1. α-quartz GeO2 (space group P3_121), Mo_Ge: DD-RSH-CAM r_min(Mo–O), charge state q = +2 1.73 angstrom, Mo off-site displacement, q = +2 0.01 angstrom, r_min(Mo–O), charge state q = +1 1.79 angstrom, Mo off-site displacement, q = +1 0.01 angstrom, r_min(Mo–O), charge state q = 0 1.87 angstrom, Mo off-site displacement, q = 0 0.06 angstrom
2. tetragonal HfO2, Mo_i: DD-RSH-CAM (remark: this charge state isn't settled) r_min(Mo–O), charge state q = +6 1.81 angstrom, r_min(Mo–O), charge state q = +5 1.98 angstrom, r_min(Mo–O), charge state q = +3 2.09 angstrom, r_min(Mo–O), charge state q = +2 2.11 angstrom, r_min(Mo–O), charge state q = +1 2.12 angstrom, r_min(Mo–O), charge state q = 0 2.09 angstrom
3. YAG (Y3Al5O12) (space group Ia-3d), interstitial Mo: HSE06 r_min(Mo–O), charge state q = +6 1.76 angstrom, r_min(Mo–O), charge state q = +5 1.76 angstrom, r_min(Mo–O), charge state q = +4 1.88 angstrom, r_min(Mo–O), charge state q = +3 2.00 angstrom, r_min(Mo–O), charge state q = +2 1.98 angstrom, r_min(Mo–O), charge state q = +1 2.08 angstrom
4. tetragonal PbTiO3 (space group P4mm), Mo_i: r2SCAN r_min(Mo–O), charge state q = +6 1.92 angstrom, r_min(Mo–O), charge state q = +5 1.93 angstrom, r_min(Mo–O), charge state q = +4 1.97 angstrom, r_min(Mo–O), charge state q = +2 2.03 angstrom
5. ferroelectric LiNbO3, Mo_Li: r2SCAN r_min(Mo–O), charge state q = +5 1.82 angstrom, Mo off-site displacement, q = +5 0.05 angstrom, r_min(Mo–O), charge state q = +4 1.81 angstrom, Mo off-site displacement, q = +4 0.09 angstrom, r_min(Mo–O), charge state q = +3 1.93 angstrom, Mo off-site displacement, q = +3 0.11 angstrom
6. Si2ON2 (space group Cmc2_1), Mo_Si: DD-RSH-CAM r_min(Mo–O), charge state q = -1 1.96 angstrom, Mo off-site displacement, q = -1 0.36 angstrom, r_min(Mo–O), charge state q = -3 1.70 angstrom, Mo off-site displacement, q = -3 0.83 angstrom, r_min(Mo–N), charge state q = -4 1.99 angstrom, Mo off-site displacement, q = -4 0.59 angstrom
7. rutile SnO2 (space group P4_2/mnm), Mo_i: r2SCAN r_min(Mo–O), charge state q = +3 2.03 angstrom, r_min(Mo–O), charge state q = +2 2.03 angstrom
8. rutile TiO2 (space group P42/mnm), Mo on Ti's site: r2SCAN r_min(Mo–O), charge state q = +1 1.89 angstrom, Mo off-site displacement, q = +1 0.02 angstrom, r_min(Mo–O), charge state q = 0 1.98 angstrom, Mo off-site displacement, q = 0 0.00 angstrom, r_min(Mo–O), charge state q = -1 2.02 angstrom, Mo off-site displacement, q = -1 0.00 angstrom
9. hafnon (HfSiO4), Mo_Hf: r2SCAN r_min(Mo–O), charge state q = -4 2.16 angstrom, Mo off-site displacement, q = -4 0.58 angstrom
10. Dy2O3 (space group Ia-3), Mo_i: HSE06 r_min(Mo–O), charge state q = 0 2.29 angstrom
11. ferroelectric LiTaO3 (space group R3c), interstitial Mo: r2SCAN r_min(Mo–O), charge state q = 0 2.16 angstrom